Calculated properties

monoclinic barium cadmium tungsten oxide (Ba2CdWO6) (C2/m) by a calculation of effective masses (r²SCAN on HSE06's structure, without spin-orbit coupling) -> mh* along the lightest direction 0.90 mₑ, mh* along the heaviest direction 1.05 mₑ, splitting between the top two valence bands at the VBM 0.31 eV, minimum CB to CB+1 separation ΔE_min around the CBM 0.40 eV, closest approach in energy of the top valence band to the next lower band around the VBM 0.00 eV
orthorhombic Ga3SbSe2Br2 (Imm2) by a calculation of effective masses (r²SCAN on HSE06's structure, without spin-orbit coupling) -> mh* along the lightest direction 0.12 mₑ, splitting between the top two valence bands at the VBM 0.91 eV, minimum CB to CB+1 separation ΔE_min around the CBM 0.55 eV, closest approach in energy of the top valence band to the next lower band around the VBM 0.76 eV, larger of the average electron and hole effective masses in r2SCAN 0.37 mₑ
trigonal mercury tantalum oxide (HgTaO3) (P-31m) by a calculation of effective masses (r²SCAN on HSE06's structure, without spin-orbit coupling) -> mh* along the lightest direction 0.29 mₑ, mh* along the heaviest direction 2.82 mₑ, splitting between the top two valence bands at the VBM 1.06 eV, minimum CB to CB+1 separation ΔE_min around the CBM 1.37 eV, closest approach in energy of the top valence band to the next lower band around the VBM 0.98 eV
Y2TeO6 (P321) by a calculation of effective masses (r²SCAN on HSE06's structure, without spin-orbit coupling) -> mh* along the lightest direction 6.10 mₑ, mh* along the heaviest direction 8.35 mₑ, splitting between the top two valence bands at the VBM 0.17 eV, minimum CB to CB+1 separation ΔE_min around the CBM 0.17 eV, closest approach in energy of the top valence band to the next lower band around the VBM 0.02 eV, energy separation between the CBM and the opposite-spin conduction band edge 0.00 eV
wurtzite-derived Mg2SbN3 by a calculation of effective masses (r²SCAN on HSE06's structure, without spin-orbit coupling) -> mh* along the lightest direction 0.42 mₑ, mh* along the heaviest direction 5.12 mₑ, splitting between the top two valence bands at the VBM 0.23 eV, minimum same-k energy spacing from the lowest conduction band to the next near the conduction band minimum in r²SCAN 2.39 eV, closest approach in energy of the top valence band to the next lower band around the VBM 0.15 eV
cubic cadmium scandium sulfide (CdSc2S4) (Fd-3m) by a calculation of effective masses (r²SCAN on HSE06's structure, without spin-orbit coupling) -> mh* along the lightest direction 0.89 mₑ, mh* along the heaviest direction 0.89 mₑ, splitting between the top two valence bands at the VBM 0.00 eV, minimum CB to CB+1 separation ΔE_min around the CBM 0.63 eV, closest approach in energy of the top valence band to the next lower band around the VBM 0.00 eV, larger of the average electron and hole effective masses in r2SCAN 0.89 mₑ
hexagonal trilithium antimonide by a calculation of effective masses (r²SCAN on HSE06's structure, without spin-orbit coupling) -> mh* along the lightest direction 0.59 mₑ, mh* along the heaviest direction 1.79 mₑ, splitting between the top two valence bands at the VBM 0.00 eV, minimum CB to CB+1 separation ΔE_min around the CBM 3.62 eV, closest approach in energy of the top valence band to the next lower band around the VBM 0.00 eV
SrTeO3 (R3m) by a calculation of effective masses (r²SCAN on HSE06's structure, without spin-orbit coupling) -> mh* along the lightest direction 0.31 mₑ, mh* along the heaviest direction 0.33 mₑ, splitting between the top two valence bands at the VBM 2.46 eV, minimum CB to CB+1 separation ΔE_min around the CBM 0.00 eV, closest approach in energy of the top valence band to the next lower band around the VBM 2.37 eV
cubic magnesium zinc oxide (Mg3ZnO4) (Pm-3m) by a calculation of effective masses (r²SCAN on HSE06's structure, without spin-orbit coupling) -> mh* along the lightest direction 0.92 mₑ, mh* along the heaviest direction 0.92 mₑ, splitting between the top two valence bands at the VBM 1.85 eV, minimum CB to CB+1 separation ΔE_min around the CBM 3.91 eV, closest approach in energy of the top valence band to the next lower band around the VBM 0.00 eV
rhombohedral yttrium indate (R-3) by a calculation of effective masses (r²SCAN on HSE06's structure, without spin-orbit coupling) -> mh* along the lightest direction 2.28 mₑ, mh* along the heaviest direction 2.74 mₑ, splitting between the top two valence bands at the VBM 0.27 eV, minimum CB to CB+1 separation ΔE_min around the CBM 2.31 eV, closest approach in energy of the top valence band to the next lower band around the VBM 0.01 eV
double perovskite Ba2ZnMoO6 by a calculation of effective masses (r²SCAN on HSE06's structure, without spin-orbit coupling) -> mh* along the lightest direction 1.03 mₑ, mh* along the heaviest direction 1.03 mₑ, splitting between the top two valence bands at the VBM 0.36 eV, minimum CB to CB+1 separation ΔE_min around the CBM 0.66 eV, closest approach in energy of the top valence band to the next lower band around the VBM 0.00 eV, larger of the average electron and hole effective masses in r2SCAN 1.59 mₑ
K2NiF4-type distrontium stannate (I4/mmm) by r²SCAN -> mh* along the lightest direction 0.97 mₑ, mh* along the heaviest direction 2.59 mₑ, hole density-of-states effective mass 3.30 mₑ, splitting between the top two valence bands at the VBM 0.39 eV, closest approach in energy of the top valence band to the next lower band around the VBM 0.23 eV, abs(Ev↑ − Ev↓) 0.00 eV